Ga2P2Sr [R-3m], T = 300 K
functional: r²SCAN
median mean free path of heat-carrying phonons: 52 nm
median group velocity of heat-carrying phonons: 2.8 km/s
τ_median of heat-conducting phonons: 16 ps

Sr4RhTaO8 [Cmmm], at 300 K
functional: r²SCAN
third-order anharmonic force in classically sampled thermal configurations as a percent of the harmonic force: 14
four-phonon scattering as a percentage of all scattering of heat-carrying phonons: 20
wave-like tunneling share of κL in percent: 15

half-Heusler CuMgSn
functional: r²SCAN
phonon energy ħω below which 50% of the resistivity ρ(77 K) arises: 14 meV

Ba6S3Se2Te [C2/m]
functional: r2SCAN+rVV10
first moment of the normalized barium partial phonon density of states: 87 cm^-1
first moment of the normalized tellurium partial phonon density of states: 94 cm^-1
first moment of the normalized selenium partial phonon density of states: 108 cm^-1
first moment of the normalized sulfur partial phonon density of states: 169 cm^-1